Calculated properties

compound & space group & case & method & remark & result \\
\hline
Pb3SSeTe (010) & #11 & d_slab = 8.7 Å & HSE06 & - & E$_{vac}$ − E$_{CBM}$ 3.39 eV \\
TaNbMo$_{2}$As$_{8}$ & Pm & - & r2SCAN & - & density of electronic states g(E) within roughly 0.4 eV on either side of the Fermi level 0.330 states/eV per atom; ΔH$_{mix}$ relative to NbMoAs$_{4}$ (P2/m) and TaMoAs$_{4}$ (P2/m) 0.007 meV per atom \\
YNiO3 & Pnma & (100) surface, 11.0 Å film & PBEsol+DMFT & - & largest persistent d-electron local moment in the paramagnet 0.882 μB; maximum instantaneous local moment of a d shell 1.387 μB \\
IrIn2O6 & Pnnm & - & PBEsol & without LO-TO splitting & highest Γ-point phonon frequency 706 1/cm \\
Co$_{5}$Ni & P$\bar{6}$2m & (10$\bar{1}$0) slab, 11.1 Å slab & PBEsol & - & total magnetic moment per atom 1.51 μB/atom \\
ZrCoGa$_{2}$ & Cmcm & neutral nitrogen in an interstitial position, 32-atom cell, μ$_{i}$ = μ$_{i}$(pure element) & HSE06 & doubtful: it includes the strain energy of another functional's geometry & formation enthalpy 0.29 eV \\
CsCdN$_{3}$O$_{6}$ & R3 & neutral nitrogen vacancy, 33-atom cell, μ$_{i}$ = μ$_{i}$(pure element) & SCAN+rVV10 & doubtful: it includes the strain energy of another functional's geometry & formation enthalpy 1.31 eV \\
Hf$_{2}$Zr$_{7}$TiZn$_{10}$ & I4mm & - & PET-OMat-S (machine-learned potential) & - & bulk modulus B 107 GPa \\